DFT results

tetragonal AgH$_4$F$_5$ in I4$_1$/a by r2SCAN shifted to the HSE06 gap => ordinary refractive index at 589 nm 1.40, refractive index along the c axis at 589 nm 1.39
BaF₆Nb in C2/m by r2SCAN shifted to the HSE06 gap => refractive index at 39° from [001] at a wavelength of 589 nm 1.57, index of refraction along b at a wavelength of 589 nm 1.58, refractive index for 589 nm light polarised at an angle of 50° to the a-axis 1.61
MnCm6Si2S14 in P3 by r2SCAN shifted to the HSE06 gap => ordinary refractive index at 589 nm 2.75, refractive index along the c axis at 589 nm 2.72
monoclinic KSb$_5$S$_8$ in Pc by r2SCAN+rVV10 shifted to the HSE06 gap => refractive index at 19° from [001] at a wavelength of 589 nm 3.11, index of refraction along b at a wavelength of 589 nm 3.58, refractive index for 589 nm light polarised at an angle of 60° to the a-axis 3.75
orthorhombic Ca$_3$PbSe$_4$ in Cmmm by r2SCAN+rVV10 shifted to the HSE06 gap => index of refraction for a-polarized light (589 nm) 2.74, index of refraction along b at a wavelength of 589 nm 2.71, refractive index along the c axis at 589 nm 2.73
tetragonal Sr$_3$MnFeO$_7$ in I4mm by r2SCAN+U shifted to the HSE06 gap => ordinary refractive index at 589 nm 1.91, refractive index along the c axis at 589 nm 2.92
CsTlW2O8 in P-3m1 by r2SCAN shifted to the HSE06 gap => ordinary refractive index at 589 nm 1.77, refractive index along the c axis at 589 nm 1.80
orthorhombic AgIn$_2$SbTe$_2$ in Cmc2$_1$ by r2SCAN shifted to the HSE06 gap + spin-orbit coupling => index of refraction for a-polarized light (589 nm) 3.80, index of refraction along b at a wavelength of 589 nm 3.05, refractive index along the c axis at 589 nm 3.40
triclinic AgSbP$_2$S$_6$ in P-1 by r2SCAN+rVV10 shifted to the HSE06 gap => index of refraction at 35° to the b-axis for a wavelength of 589 nm 2.76, refractive index at 42° from [001] at a wavelength of 589 nm 3.08, refractive index for 589 nm light polarised at an angle of 20° to the a-axis 3.15
Na4TiO4 in P-1 by r2SCAN shifted to the HSE06 gap => refractive index for 589 nm light polarised at an angle of 25° to the a-axis 1.69, index of refraction at 43° to the b-axis for a wavelength of 589 nm 1.69, refractive index at 30° from [001] at a wavelength of 589 nm 1.72
brannerite-type CdV2O6 in C2/m by r2SCAN shifted to the HSE06 gap => refractive index at 9° from [001] at a wavelength of 589 nm 2.29, index of refraction along b at a wavelength of 589 nm 2.40, index of refraction at 589 nm approximately perpendicular to the bc-plane 2.56
orthorhombic Ac$_2$TiN$_3$H in Immm by r2SCAN shifted to the HSE06 gap => index of refraction for a-polarized light (589 nm) 3.14, index of refraction along b at a wavelength of 589 nm 3.60, refractive index along the c axis at 589 nm 4.07
Na3PaF7 in Cm by r2SCAN shifted to the HSE06 gap => refractive index for 589 nm light polarised at an angle of 15° to the a-axis 1.43, refractive index at 20° from [001] at a wavelength of 589 nm 1.44, index of refraction along b at a wavelength of 589 nm 1.44
rhombohedral NaLi$_2$BiBr$_6$ in R3 by r2SCAN shifted to the HSE06 gap + spin-orbit coupling => ordinary refractive index at 589 nm 2.22, refractive index along the c axis at 589 nm 2.18
RuY<sub>4</sub>Cl<sub>4</sub> in C2/c, No. 15 by r2SCAN+rVV10 shifted to the HSE06 gap => index of refraction along b at a wavelength of 589 nm 2.88, refractive index for 589 nm light polarised at an angle of 20° to the a-axis 3.04, refractive index at 20° from [001] at a wavelength of 589 nm 3.95
rhombohedral FrTl(SO$_4$)$_2$ in R-3 by r2SCAN shifted to the HSE06 gap => ordinary refractive index at 589 nm 1.71, refractive index along the c axis at 589 nm 1.74
YCuS2 in P3m1 by r2SCAN shifted to the HSE06 gap => ordinary refractive index at 589 nm 2.87, refractive index along the c axis at 589 nm 2.92
MgHgSe2 in R3m by r2SCAN+rVV10 shifted to the HSE06 gap => ordinary refractive index at 589 nm 2.74, refractive index along the c axis at 589 nm 2.73
trigonal Sr$_3$Ga$_2$ZrO$_8$ in P-3m1 by r2SCAN shifted to the HSE06 gap => ordinary refractive index at 589 nm 1.87, refractive index along the c axis at 589 nm 1.94
hexagonal BaTiO$_3$ in P6$_3$/mmc by r2SCAN shifted to the HSE06 gap => ordinary refractive index at 589 nm 2.22, refractive index along the c axis at 589 nm 2.31 [measured: BaTiO3 (phase not stated): refractive index 2.4 (single crystal, at 550 nm, along c, tetragonal 4mm); BaTiO3 (tetragonal, P4mm): refractive index 2.42 (single crystal, at 630 nm, in the basal plane, 298 K)]
Ba4PoSe3 in Pmmm by r2SCAN+rVV10 shifted to the HSE06 gap => index of refraction for a-polarized light (589 nm) 2.48, index of refraction along b at a wavelength of 589 nm 2.45, refractive index along the c axis at 589 nm 2.46
monoclinic VH$_2$Cl$_6$ in C2 by r2SCAN+U+rVV10 shifted to the HSE06 gap => index of refraction along b at a wavelength of 589 nm 1.85, index of refraction at 589 nm approximately perpendicular to the bc-plane 1.85, refractive index at 8° from [001] at a wavelength of 589 nm 1.86
BaCdOTe in P63mc by r2SCAN+rVV10 shifted to the HSE06 gap => ordinary refractive index at 589 nm 2.57, refractive index along the c axis at 589 nm 2.35
Na2NiZr(P2O7)2 in P1 by r2SCAN+U shifted to the HSE06 gap => refractive index at 48° from [001] at a wavelength of 589 nm 1.66, refractive index for 589 nm light polarised at an angle of 42° to the a-axis 1.68, index of refraction at 16° to the b-axis for a wavelength of 589 nm 1.69
Ca4ErO(BO3)3 in Cm by r2SCAN shifted to the HSE06 gap => refractive index at 19° from [001] at a wavelength of 589 nm 1.71, index of refraction along b at a wavelength of 589 nm 1.73, refractive index for 589 nm light polarised at an angle of 30° to the a-axis 1.74
triclinic Ba$_2$BiIrO$_6$ in P-1 by r2SCAN shifted to the HSE06 gap => index of refraction at 44° to the b-axis for a wavelength of 589 nm 2.15, refractive index at 24° from [001] at a wavelength of 589 nm 2.10, refractive index for 589 nm light polarised at an angle of 56° to the a-axis 2.84
monoclinic BaCuScTe$_3$ in P2$_1$/m by r2SCAN+rVV10 shifted to the HSE06 gap => refractive index at 36° from [001] at a wavelength of 589 nm 3.17, index of refraction along b at a wavelength of 589 nm 3.83, refractive index for 589 nm light polarised at an angle of 52° to the a-axis 4.16
trigonal Ba$_3$In$_2$NpO$_9$ in P-3m1 by r2SCAN shifted to the HSE06 gap => ordinary refractive index at 589 nm 2.15, refractive index along the c axis at 589 nm 2.18
monoclinic Ba$_3$O$_2$At$_2$ in C2/m by r2SCAN shifted to the HSE06 gap + spin-orbit coupling => refractive index n at 589 nm for polarisation normal to (100) 2.02, index of refraction along b at a wavelength of 589 nm 2.09, refractive index along the c axis at 589 nm 2.15
orthorhombic MgFeGaO$_4$ in Imma by r2SCAN+U shifted to the HSE06 gap => index of refraction for a-polarized light (589 nm) 2.00, index of refraction along b at a wavelength of 589 nm 1.95, refractive index along the c axis at 589 nm 1.98
triclinic C$_9$H$_{11}$IO$_3$ in P-1 by r2SCAN+rVV10 shifted to the HSE06 gap => refractive index for 589 nm light polarised at an angle of 45° to the a-axis 1.67, refractive index for 589 nm light polarised at an angle of 50° to the a-axis 1.71, refractive index at 43° from [001] at a wavelength of 589 nm 1.82
orthorhombic Ba$_3$As$_4$ in Fdd2 by r2SCAN+rVV10 shifted to the HSE06 gap => index of refraction for a-polarized light (589 nm) 4.88, index of refraction along b at a wavelength of 589 nm 3.27, refractive index along the c axis at 589 nm 3.20